Calculated properties

HSE06 on r2SCAN geometries gives a Ga atom (neighbours O at 1.85, 1.89, 2.04 and 2.12 Å; H at 1.68 Å; nearest metal Zn at 2.92 Å; 1.68 Å from the defect) at an O vacancy holding one H (charge 0; as H on metal; the missing O was bonded to 1 Ga and 3 Zn; nearest metals Ga at 2.0 Å, Zn at 2.0 Å, Zn at 2.5 Å, Zn at 2.5 Å and Zn at 2.8 Å) in non-crystalline Ga-Zn oxide of metal composition Ga:Zn = 1:2 (remark: a learned potential made the glass; this form is never the stable one in HSE06) a s-like net spin within the atom's PAW radius of 0.002 electrons, a p spin population ρ_p inside the atom's PAW sphere of 0.004 electrons and a d-projected spin population within the atomic PAW sphere of 0.001 electrons.
DFT (r2SCAN) gives potassium interstitial in amorphous HfO2 (charge +1 e, most stable site in each amorphous cell, cell-averaged) (remark: this method missed its lab check; a learned potential made the glass) a d_min(K–X), X = any neighbouring atom of 2.47 angstrom.
HISS gives an O dangling bond (backed by one Si) with Cl in place of the O near the interface of amorphous SiO2 on monolayer MoS2 (0.5 Å into the amorphous SiO2 from interface 1) (remark: one site in one model; shallow levels aren't counted) a q (stable for all E_F in the 1L-MoS2 gap) of 0.00 e.
HISS gives a regular Si-N bond near the interface of Si3N4 on the polar faces of Al0.25Ga0.75N (1.1 Å into the amorphous Si3N4 from interface 2, the N face, (000-1), of Al0.25Ga0.75N against Si3N4, total charge 0, reaction: Si-N + H2O → Si-OH + H-N) (remark: one path at one site in one model; the bonds that change differ from those named; an end point may not be fully relaxed; may include a change elsewhere in the stack; the path dips below its end; not checked against measurements) an energy of the final state relative to the initial state of -0.46 eV.
r2SCAN+rVV10 gives a parallel bilayer of GaS in AbbA AbbA stacking (under a normal load of 4 GPa, stacking sequence read from the bottom, uppercase = anion) (remark: not checked against measurements) an enthalpy (energy) relative to the AbbA BccB stacking of 225.62 meV per unit cell and a vdW gap d_vdW (atomic plane to atomic plane) of 3.346 angstrom.
DD-PBE0 on r2SCAN geometries predicts that an extra Mo atom in amorphous As2Se3 (charge 0, mean over cells) (remark: not checked against measurements; a learned potential made the glass; a saddle is unconfirmed; a lower path may be missing; the guest binds to a flaw of the glass in some cells; the glass settles at the lowest site, which raises the barrier) has an effective migration barrier over 10 Å, measured from the lowest site of 2.42 eV.
PBEsol ΔSCF on r2SCAN+rVV10 geometries gives a C atom (bonded to 3 H and Ga, and to W of the surface; one of 2 alike) of intact adsorbed GaMe3 on clean W(110) (areal coverage of 0.88 per square nanometer) (remark: its lab check passed, but had no case like this; at best metastable, as a reacted form is lower) a C 1s core-level binding energy relative to E_F (calibrated against one experimental peak) of 283.50 eV.
r2SCAN+rVV10//rev-vdW-DF2 predicts that the reaction Ni(CH2CHCH2)(Cp)* → Ni(CH2CHCH)(Cp)* + H* on Ni/Si-terminated NiSi(111) precovered with 2.6 H per nm² (lateral cell area: 1.16 nm²) (remark: the same calculation in rev-vdW-DF2 missed its lab check on clean surfaces' barriers; the surface itself rearranges; the layer rearranges into a higher form than its reference, and a lower one may exist) has an energy of the activated complex relative to the reactant in the gas phase of -0.30 eV and a change in apparent activation energy relative to the clean surface, both measured from the gas phase of 0.59 eV.
HISS gives oxygen interstitial close to the amorphous Al2O3/amorphous InGaZnO4 interface (amorphous InGaZnO4 side of interface no. 2, distance 3.0 Å, bonding environment (1 In, 1 O, 1 Zn) for q = 0 and (1 Al, 2 In, 1 Zn) for q = -2) (remark: one site in one model; a metastable level in HSE06; includes a wider rearrangement of the stack; not converged with the cell's size; its depth differs with its charge; the same calculation in HSE06 missed its lab check) an E(-1/-2) − E_V, with E_V of amorphous InGaZnO4 of 1.46 eV.
DFT (r2SCAN) gives substitutional germanium on the silicon site complexed with interstitial copper in alpha-quartz silicon dioxide (space group P3221, trigonal) (charge state +1) a mean Bader charge on 2 Si atoms at 4.0 Å from the defect centre of 3.25 e.
hybrid DFT (HSE06) gives an adatom of Ni on free-standing monolayer WS2 (2H) under 2% biaxial tension (remark: such sites, shapes and spins missed their lab check) a total magnetic moment (spin only) in charge state +1 of 1 Bohr magnetons, a d(Ni–S) to the nearest neighbour at q = +1 of 2.26 angstrom, a vertical distance of Ni above the outermost atomic plane, charge +1 of 1.21 angstrom, a q_Bader(Ni), charge state +1 of 0.63 e, a total magnetic moment (spin only) in charge state 0 of 0.0 Bohr magnetons and a d(Ni–S) to the nearest neighbour at q = 0 of 2.13 angstrom.
HSE06 on r2SCAN+rVV10 geometries gives Gd-substituted BaZrO3 perovskite (2 Gd replacing Ba, 1 Ba vacancy, 8-f.u. cell) (energetically preferred among the configurations studied, mechanically free, space group No. 25 (Pmm2)) (remark: not checked against measurements; 4f levels left out) a calculated band-gap energy of 5.08 eV.
PBEsol ΔSCF on r2SCAN+rVV10 geometries gives a C atom (in C8H12Pt; bonded to H, 2 C and Pt) of reacted Pt(MeCp)Me3 (split into C9H15Pt (on N and Si) and H (on N)) on clean β-Si3N4(0001) slab (areal coverage of 0.67 per square nanometer) (remark: not checked against measurements; the surface is metastable, as it has a lower form; other products may be lower; less sure, as electrons probably drifted into a level that the hole pulls down) a core-level C 1s binding-energy shift (relative to C bonded to H, 2 C and Pt in gaseous Pt(MeCp)Me3, a mean over 2 such atoms) of 0.96 eV.
HSE06-D3(BJ)//r2SCAN+rVV10 predicts that the reaction Zn* + 2 F* + SiCl4(g) → Zn vacancy + ZnFCl(g) + SiFCl3(g) at a top Zn atom (originally bonded to 5 F) on (101) ZnF2 surface (A = 1.32 nm² per surface cell) (remark: r2SCAN+rVV10 missed its lab check on which materials etch) has an overall energy of reaction per atom etched of 2.32 eV.
r2SCAN+rVV10 on rev-vdW-DF2 geometries gives an ordered monolayer of the alcohol C10H5F17O (R-OH → RO* + H*, R = 1H,1H,2H,2H-perfluorodecyl, H* on a surface anion) on uncovered (0001) surface of the hexagonal phase of La2O3 (Γ = 3.74 molecules nm⁻², 2/cell) (remark: this kind of calculation missed its lab check; such changes were mostly too negative; includes a rearrangement of the surface) a ΔΦ (vacuum level shift, no band bending) of 0.68 eV.
r2SCAN+rVV10 gives a shorted MIM structure with VN(001) plates and a (001)-oriented P4mm PbTiO3 insulator (16 cation planes thick, ending in TiO2 below and PbO above, rock-salt VN strained to fit the film, abrupt single-domain model, polarized toward the top interface) (remark: not checked against measurements; the electrode is strained by up to 5.3%; carriers spilled into the film in r2SCAN+rVV10, so barriers and fields reflect a pinned band edge, not the interface) a zero-field out-of-plane polarisation of the structure at the centre of the film of 90.3 μC/cm².